Computed values

crystal; system; theory; Ge(central)–O(leaving) Wiberg index; IAO charge on the central Ge atom [e]; IAO partial charge of the leaving oxygen atom [e]; Wiberg bond index of the forming Ge–F bond
TS1 for Ge–O cleavage by HF in the GeO2 cluster model Ge(OH)3-OGe(OH)3 in aqueous solution; "no further explicit waters, etchant at 1 mol/L, associative path; at this point: Ge-F forms and H transfer"; ωB97M-V/SMD//B3LYP-D4; 0.85; 1.81; -0.92; 0.09